Calculations on MnPdPtCo (P4mm, No. 99) with MACE-MPA-0 (machine-learned potential) (remark: doubtful: it relaxed to a cell whose proportions differ from the given one's by over 8%; without LO-TO splitting) yield a highest optical phonon frequency at Γ of 210 1/cm.

Calculations on cubic GaAs (external pressure of 4 GPa) with PBE (remark: doubtful) yield an ε(0) of 16.4. Measurements on GaAs (zincblende, F-43m) at ambient pressure find a static permittivity of 12.5 (300 K).

Calculations on GeSi2N4 (P21/m) (-0.5% biaxial strain in the (100) plane) with PBE yield a cell volume per atom of 11.2 Å^3/atom.

Calculations on monoclinic GaAlO3 (C2/m) (+4.5% shear strain between [001] and [010]) with LDA yield a directionally averaged hole effective mass (harmonic mean) of 4.059 m_0, a strain energy per atom of 3.726 meV per atom and a shear stress τ of 2.730 GPa.

Calculations on MnFeCoNi5 (Pmm2, No. 25) with PBEsol yield a ΔEf of -0.07 eV per atom.

Calculations on GeSi2O6 (C2, No. 5) (uniaxial strain ∥ [100]: +2%) with PBE (remark: without LO-TO splitting) yield a highest optical phonon frequency at Γ of 1083 1/cm.

With CHGNet 0.3.0 (machine-learned potential), we obtain for MgTaO3 (Pm-3m, No. 221) an aggregate compressional wave velocity VP of 6.166 km/s, a polycrystalline transverse sound velocity of 2.715 km/s and a θD from the mean sound velocity of 389.3 K.

Calculations on CdI2-type SnSe2 (uniaxial strain ∥ [1-100]: +2%) with rev-vdW-DF2 yield a strain energy per atom of 2.590 meV per atom and a uniaxial stress σ (positive in tension) of 1.531 GPa.

Calculations on Ga2AlSbAs2 (Imm2) with MACE-MPA-0 (machine-learned potential) yield a ΔEf of -0.29 eV per atom.

With PBEsol+SOC, we obtain for alpha-MoSi2 (+1.6% strain along the [110] axis, no transverse cell relaxation) an electronic density of states near the Fermi level (within about 0.2 eV) of 0.088 states/eV per atom.

With PBE, we obtain for HfTa2C3 (P-3m1, No. 164) a cell volume per atom of 11.6 Å^3/atom.

Calculations on SnNiPF (P4/mmm, No. 123) with PBE yield a lowest zone-center optical phonon frequency (negative if imaginary) of -103.0 1/cm.